Calculated properties

| compound | case | theory | remark | result |
|---|---|---|---|---|
| a-SiO2 with a surface fluorine concentration of 4.1 at./nm² | etch step (*O)2SiF2 + CF4(g) → (*O)SiF3 + *OCF3 (CF4 breaking the Si-O back bond; once the site has reacted with 1 HF), Si site with initial bond lengths Si-F 1.56, 1.57 Å and Si-O 1.60, 1.60 Å, breaking the 1.60 Å bond, 1.45 nm² cell | rev-vdW-DF2//r2SCAN+rVV10 | not checked against measurements; one patch of a glass that a learned potential made; one site of one small amorphous model; the surface is metastable, as it has a lower form | adsorption energy of the pre-reaction complex (negative if exothermic) -0.22 eV; product energy relative to the separated reactants -0.23 eV; reaction energy from separated reactants to product at the most favorable site found -0.41 eV |
| Si(111), with one OH on each top Si atom | etch step (*Si)3Si(OH) + HBr(g) → (*Si)3SiBr + H2O(g) (HBr replacing OH), 1.15 nm² cell | rev-vdW-DF2//r2SCAN+rVV10 | not checked against measurements; a proton is already shared or passed in the adsorbed state | adsorption energy of the pre-reaction complex (negative if exothermic) -0.65 eV |
| Ge(111), with one H on each top Ge atom | etch step (*Ge)3Ge(NH2) + H2O(g) → (*Ge)2Ge(NH2)(OH) + *GeH (H2O breaking the Ge-Ge back bond), 1.25 nm² cell | RPBE//r2SCAN+rVV10 | not checked against measurements | adsorption energy of the pre-reaction complex (negative if exothermic) -0.09 eV; product energy relative to the separated reactants 1.28 eV |